Simulation summary

We ran DFT (PBEsol) on a hafnium-on-zirconium substitution (site 1 of 2) in Zr3Ir2NiZnAl2 in Cm, no. 8 (1/9 substitution) and found that its near-Fermi-level density of states (DOS, window half-width ≈ 0.4 eV) is 0.569 states/eV per atom. We ran DFT (PBEsol) on HfZrMoZn in P4mm, no. 99 and found that its volume is 17.9 Å^3/atom. We ran HSE06 hybrid DFT on Co7Ga3 in C2/m, no. 12 (remark: doubtful: it includes the strain energy of another functional's geometry) and found that its enthalpy of formation is -0.19 eV atom⁻¹. We ran DFT-LDA on a neutral cadmium monovacancy (site 4 of 7) in Cd7SSe2Te4 in Cm, no. 8 (calculated in a cell of 28 atoms) (remark: doubtful: the moment doesn't fit the electron count, so bands are partly filled on this k-mesh) and found that its net spin magnetization integrated over the cell is 1.031 Bohr magnetons and its largest on-site spin moment is 0.325 Bohr magnetons. We ran r2SCAN meta-GGA on CaCl2-type PtO2 (110) (9.5 Å thick film) and found that its E_surf is 1.49 J/m2. When the (010) surface of HfCrSi in Pnma (3.4 Å film) is calculated with r2SCAN+rVV10, the E_vac − EF is 4.03 eV. When Fe16IrAu in C2/m, no. 12 is calculated with DFT (PBEsol), the volume is 11.6 Å^3/atom. When Ba6PN2 (010) in C2/m, no. 12 (4.1 Å thick film) is calculated with TM (remark: doubtful: it includes the strain energy of another functional's geometry), the E_surf is 0.32 J/m2. We ran DFT (PBEsol) on Cs3Bi3S3TeSe2 in Cm, no. 8 and found that its electron effective mass is 0.18 m_0. When GaSbSe2Te in P3m1, no. 156 is calculated with r2SCAN+D3(BJ), the lattice parameter a is 3.927 Å, the lattice parameter c is 9.695 Å, the calculated density is 6.119 g/cm^3, the nearest-neighbor distance averaged over all atoms is 2.749 Å and the average nearest-neighbor distance around Sb (CN = 6) is 2.943 Å. When Ti2Ta (10-11) in P6/mmm, no. 191 (4.5 Å thick film) is calculated with r2SCAN meta-GGA (remark: doubtful: the cells may differ in a second way, such as a distortion that only some of them made, so their differences needn't come from the stated change), the E_surf is 2.16 J/m2. When a neutral tin-on-iridium antisite in Sc3Ir2Sn in P4/mmm, no. 123 (calculated in a cell of 24 atoms) is calculated with HSE06 hybrid DFT, the near-Fermi-level density of states (DOS, window half-width ≈ 0.4 eV) is 0.274 states/eV per atom.